Task: estimate the r2SCAN meta-GGA result for Co in the Ni matrix (T = 600 K).
Answer: free energy of grain boundary segregation -0.075 eV, segregation energy at the most favorable site -0.047 eV and volume change per dissolved impurity atom 0.171 Å3

Task: estimate the r2SCAN meta-GGA result for Pd in the Al matrix (T = 600 K).
Answer: free energy of grain boundary segregation -0.352 eV, segregation energy at the most favorable site -0.528 eV and volume change per dissolved impurity atom -3.66 Å3

Q: What does r2SCAN meta-GGA give for Sr in Cu at 700 K?
A: The free energy of grain boundary segregation is -1.95 eV, the segregation energy at the most favorable site is -2.33 eV and the volume change per dissolved impurity atom is 20.6 Å3.

Q: What does r2SCAN meta-GGA give for N in Cu at 550 K?
A: The free energy of grain boundary segregation is -0.611 eV, the segregation energy at the most favorable site is -0.872 eV and the volume change per dissolved impurity atom is 9.88 Å3.